compound, theory, remark, reaction energy (each species adsorbed separately) [eV]
BHCl* dissociation to BCl* + H* at the (111) surface of copper, RPBE//rev-vdW-DF2, not checked against measurements, -0.07
MoO2Cl2* dissociation to MoOCl2* + O* at the (321) surface of molybdenum, r²SCAN+rVV10//rev-vdW-DF2, this method puts whole depositions too far uphill, -0.43